KNaLi2Mg2Si2S8 in Pca21
functional: r2SCAN+rVV10
shear modulus: 16 GPa
Young's modulus: 41 GPa